Computed values

CuSi₂N₃ (Cmc2₁), (110) face by r2SCAN+rVV10 => ionization potential (IP) 4.5 eV
Co₃In₆Te (I4/mmm), (100) face by r2SCAN => γ_surf 0.6 J/m^2
LaRh₆GeAs₃ (P6̄m2) by r2SCAN => E_form -0.8 eV/atom
Fe₂Co (P3̄m1), (213̄2) face by r2SCAN => γ_surf 2.9 J/m^2
Ti₂Sb₃S₄ (P1̄) by r2SCAN+D4 => bulk modulus 26 GPa
La₂Zn₂SbAsO₂ (P2/m) by HSE06 => volume 21 Å^3/atom
AlCrTa₂O₈ (Imm2) by HSE06 => calculated band gap 4.2 eV
Ca₇BeMn₈Te₈O₄₈ (P3) by r2SCAN+U => ρ_calc 4.69 g cm⁻³, signed distance to the hull of all other phases (positive above) 25 meV per atom
Cd₄Ta₂O₉ (P3̄c1) by HSE06 => calculated band gap 3.5 eV
SrLaScZrO₆ (Pc) by r2SCAN (remark: without LO-TO splitting) => maximum zone-center phonon frequency (no LO-TO splitting) 728 cm-1
MgHg₂CdSe₄ (I4̄2m) by r2SCAN+rVV10 => E_form -0.6 eV/atom
CsRb₂Bi₂Nb₃O₁₂ (R32) by r2SCAN => ρ_calc 4.99 g cm⁻³, signed distance to the hull of all other phases (positive above) 84 meV per atom, atomization energy per atom 5.29 eV/atom